First-principles data

At the r2SCAN level, Tm₅Ni₂In₄ (No. 55) shows a formation energy of -0.6 eV atom⁻¹. According to r2SCAN+rVV10, RbNaRhCl₆ (No. 149) has a formation energy of -1.4 eV atom⁻¹. At the r2SCAN+rVV10 level, K3Cu2Br2Cl5 (I4/mmm) shows a formation energy of -1.5 eV atom⁻¹. At the r2SCAN level, Pd7AuGe2 (I4/mmm) shows a formation energy of -0.3 eV atom⁻¹.